Task: estimate the DFT-PBEsol result for a hexagonal gadolinium(III) oxide(11-20) slab (thickness t = 5.6 Å).
Answer: surface energy per unit area 1.46 J m-2

Task: estimate the vdW-DF3-opt1 result for the (100) surface of BaCoSi2 (Pmmn) (7.7 Å film) (remark: doubtful: it includes the strain energy of another functional's geometry).
Answer: surface energy per unit area 1.26 J m-2

Task: estimate the DFT-r2SCAN result for a CsCu5Se3(100) slab (No. 51) (thickness t = 5.0 Å).
Answer: surface energy per unit area 0.44 J m-2

Q: What does HSE12s give for the (100) surface of Zr2Co2Al (Immm) (4.0 Å film) (remark: doubtful: it includes the strain energy of another functional's geometry)?
A: The surface energy per unit area is 1.91 J m-2.

Q: What does r2SCAN+rVV10 give for a C40 niobium disilicide(0001) slab (No. 180) (thickness t = 13.1 Å) (remark: doubtful: it includes the strain energy of another functional's geometry)?
A: The surface energy per unit area is 2.63 J m-2.

Q: What does SevenNet-0 (machine-learned potential) give for an ordered InP0.8Sb0.2(010) slab (No. 8) (thickness t = 4.2 Å)?
A: The surface energy per unit area is 0.38 J m-2.

Task: estimate the HSE12s result for a SrCa2Zn2Si2(11-20) slab (No. 166) (thickness t = 4.2 Å) (remark: doubtful: it includes the strain energy of another functional's geometry).
Answer: surface energy per unit area 0.85 J m-2

Q: What does vdW-DF-cx give for a TiIrCoGe(100) slab (No. 119) (thickness t = 7.7 Å) (remark: doubtful: it includes the strain energy of another functional's geometry)?
A: The surface energy per unit area is 2.66 J m-2.

Q: What does PET-MAD-S 1.6 (machine-learned potential) give for a BaMgPF(101) slab (No. 129) (thickness t = 7.8 Å)?
A: The surface energy per unit area is 0.79 J m-2.

Task: estimate the MACE-MPA-0 (machine-learned potential) result for the (100) surface of ErCo2Ge2 (I4/mmm) (7.8 Å film).
Answer: surface energy per unit area 1.71 J m-2

Q: What does DFT-HSE06 give for the (11-20) surface of NiBiTe (P3m1) (4.0 Å film) (remark: doubtful: it includes the strain energy of another functional's geometry)?
A: The surface energy per unit area is 0.48 J m-2.

Q: What does DFT-HSE06 give for the (010) surface of Sc7Co2S2 (Imm2) (6.8 Å film) (remark: doubtful: it includes the strain energy of another functional's geometry)?
A: The surface energy per unit area is 1.95 J m-2.

Task: estimate the MACE-MPA-0 (machine-learned potential) result for a BaCuSbSe3(010) slab (No. 11) (thickness t = 4.1 Å).
Answer: surface energy per unit area 0.28 J m-2

Task: estimate the r2SCAN+D3(BJ) result for a V2RhPd2(101) slab (No. 139) (thickness t = 8.0 Å) (remark: doubtful: it includes the strain energy of another functional's geometry).
Answer: surface energy per unit area 2.83 J m-2

Task: estimate the DFT-r2SCAN result for the (10-10) surface of Mg2RuGa (P63/mmc) (3.7 Å film).
Answer: surface energy per unit area 1.27 J m-2

Task: estimate the MS1 result for the (110) surface of Ba2HoTaO6 (barium holmium tantalate) (No. 225) (thickness t = 5.9 Å) (remark: doubtful: it includes the strain energy of another functional's geometry).
Answer: surface energy per unit area 1.17 J m-2